According to hybrid DFT (HSE06), Ba3BiIr2O9 in C2/c has a calculated least direct gap of 0.90 eV. At the hybrid DFT (HSE06) level, HfCu2BaSe4 in I222 shows a calculated least direct gap of 2.20 eV, a calculated band gap with spin-orbit coupling of 1.96 eV and a calculated least direct gap with spin-orbit coupling of 2.15 eV. At the hybrid DFT (HSE06) level, C16H15BrCl3NO2 in P-1 shows a calculated least direct gap of 2.88 eV and a calculated band gap with spin-orbit coupling of 2.86 eV. At the hybrid DFT (HSE06) level, Ba2NdPaAs4 in P2/m (remark: 4f levels left out) shows a calculated least direct gap of 0.50 eV. At the hybrid DFT (HSE06) level, Li7PtO6 in R3 shows a calculated least direct gap of 0.63 eV. At the hybrid DFT (HSE06) level, OsY2NaO6 in P21/c shows a calculated least direct gap of 2.82 eV. According to hybrid DFT (HSE06), NaKSb2O4 in C2 has a calculated least direct gap of 3.07 eV, a calculated band gap with spin-orbit coupling of 2.99 eV and a calculated least direct gap with spin-orbit coupling of 3.06 eV. According to DFT (r2SCAN), Mg4GeS6 in Cc has a calculated least direct gap of 2.53 eV. According to hybrid DFT (HSE06), C11H9BrCl2O2 in P-1 has a calculated least direct gap of 3.56 eV and a calculated band gap with spin-orbit coupling of 3.51 eV. According to DFT (r2SCAN), GdCrOS2 in C2/m has a calculated least direct gap of 1.22 eV. According to hybrid DFT (HSE06), Ca3Fr4H10 in I4/mmm has a calculated least direct gap of 3.76 eV, a calculated band gap with spin-orbit coupling of 3.70 eV and a calculated least direct gap with spin-orbit coupling of 3.70 eV. According to r²SCAN+rVV10, TaTl2Cl4F2 in C2/m has a calculated least direct gap of 1.45 eV and a calculated band gap with spin-orbit coupling of 1.08 eV.